Compound, Symmetry, Case, Theory, Remark, Result
cadmium zinc telluride Cd3Zn5Te8, No. 160, "neutral cadmium antisite on the zinc site (CdZn) (site 5 of 5), relative to the pure elements, supercell of 48 atoms", hybrid DFT (HSE06), -, defect formation energy 0.02 eV
Au8In3 intermetallic, No. 12, "neutral neon in an interstitial position (Ne_{i}), 33-atom supercell, In-rich conditions", DFT (PBEsol), -, defect formation energy 3.82 eV
FeOCl-type ClNZr, -, "two-dimensional crystal, 2 layers thick", rVV10, -, hole mass (harmonic mean over directions) 0.484 m_e
BrPoRh, No. 12, "two-dimensional crystal, 3 layers thick", rVV10, -, cleavage energy 0.49 J/m²
RuRhCoAl3 intermetallic, No. 99, -, optB88-vdW, -, density of states within about 0.4 eV of the Fermi level 0.404 states/eV per atom
CoPt2Ni9 intermetallic, No. 123, -, DFT (r2SCAN), -, lattice constant a 3.602 Å; lattice constant c 10.61 Å
As2B5P2Sb, No. 160, "bismuth on the arsenic site (BiAs) (site 2 of 2), on 1 of 6 sublattice sites", DFT (r2SCAN), -, lattice constant a 3.417 Å; lattice constant c 41.91 Å; mean distance from the doped site to its 4 nearest neighbours 2.282 Å; change in volume per atom 2.854 %
Bi2Pb2Po2S3, No. 164, -, HISS, -, computed widest gap near the Fermi level 0.763 eV; computed gap between filled and empty levels 0.763 eV
rhombohedral perovskite AlBiO3, -, "indium on the aluminum site (InAl), on 1 of 8 sublattice sites", evGW0@r2SCAN, -, computed widest gap near the Fermi level 3.998 eV; computed gap between filled and empty levels 3.998 eV
SrMgCu2 intermetallic, No. 194, "neutral copper-site vacancy (VCu), relative to the pure elements, supercell of 32 atoms", DFT (PBEsol), doubtful, defect formation energy 0.41 eV
Hf2CSi, P63/mmc, "(11-20) surface, 6.5 Å film", HISS, doubtful, density of states within about 0.2 eV of the Fermi level 0.462 states/eV per atom
TiNb2Mo3 intermetallic, No. 38, -, DFT (PBEsol), -, density of states within about 0.2 eV of the Fermi level 0.967 states/eV per atom; shear modulus (Hill average) 66.10 GPa; Young's modulus (Hill average) 179.7 GPa; Poisson's ratio (Hill average) 0.359; longitudinal speed of sound in a polycrystal 5.778 km/s; transverse speed of sound in a polycrystal 2.711 km/s
As3Ca4La2O2, No. 139, -, DFT (r2SCAN), -, lattice constant a 4.561 Å; lattice constant c 24.45 Å; density 4.538 g/cm³; mean distance to the nearest neighbour 2.553 Å; shortest distance between two atoms 2.325 Å
Eu2O2S, P-3m1, "(10-11) surface, 11.9 Å film", hybrid DFT (HSE06), doubtful, electron affinity 1.65 eV
zirconium manganese antimonide Zr5MnSb2, No. 140, "(1 0 1) slab, 12.2 Å slab", DFT-LDA, doubtful, work function 3.32 eV
CoPt2Al4 intermetallic, No. 12, -, MACE-MPA-0 (machine-learned potential), -, volume 14.9 Å³ per atom
H2O5V2, No. 12, "(1 0 0) slab, 6.0 Å slab", PBEsol+SOC, -, net moment 0.22 μB per atom
calcium nitride Ca3N2, No. 164, "(11-20) slab, 9.6 Å slab", hybrid DFT (HSE06), -, electron affinity 1.92 eV
Cu2Ge, P4/nmm, "neutral Ge interstitial, 24-atom cell", DFT (PBEsol), -, density of states within about 0.4 eV of the Fermi level 0.294 states/eV per atom
Ga8S8Se3Te, No. 25, -, hybrid DFT (HSE06), -, volume 25.4 Å³ per atom
calcium tungsten oxide Ca2WO5, No. 5, "(0 0 1) slab, 21.5 Å slab", DFT (r2SCAN), -, computed smallest direct gap 3.987 eV
RuIn2 intermetallic, No. 123, "neutral indium antisite on the ruthenium site (InRu), 24-atom simulation cell", TPSS, -, density of states within about 0.4 eV of the Fermi level 0.449 states/eV per atom
AlC2Hf3 MAX phase, -, "neutral carbon-site vacancy (VC), 36-atom simulation cell", DFT (r2SCAN), -, density of states within about 0.4 eV of the Fermi level 0.298 states/eV per atom
Ti2Nb2In intermetallic, No. 12, -, MS-B86bl, -, density of states within about 0.2 eV of the Fermi level 1.097 states/eV per atom
AuCu2, I41/amd, "(001) surface, 11.5 Å film", hybrid DFT (HSE06), -, density of states within about 0.2 eV of the Fermi level 0.214 states/eV per atom
Ba2O6SSi2Zn, No. 1, far configuration, r2SCAN+SOC, -, interaction energy of the pair (negative for attraction) 0.458 eV
thallium gallium selenide TlGaSe2, No. 140, "(1 0 0) slab, 4.0 Å slab", hybrid DFT (HSE06), -, ionization potential 6.08 eV
TiCr3Te8, R-3m, "sheet, 1 layer", DFT-LDA, -, computed band gap 0.00 eV
Ga2In2SeTe3, No. 156, "cadmium on the indium site (CdIn) (site 1 of 2), on 1 of 8 sublattice sites", MACE-MPA-0+D3(BJ) (machine-learned potential), -, substitution energy 0.50 eV
hafnium tantalum tin selenide HfTaSnSe6, No. 8, -, TM, -, density of states within about 0.2 eV of the Fermi level 0.245 states/eV per atom
InGa2Al3As6, Pmm2, -, DFT (r2SCAN), -, lattice constant a 4.059 Å; lattice constant b 12.19 Å; lattice constant c 5.748 Å
CrB-type BMo, -, "gold on the molybdenum site (AuMo), 25% Au doping", DFT (PBEsol), -, density of states within about 0.4 eV of the Fermi level 0.377 states/eV per atom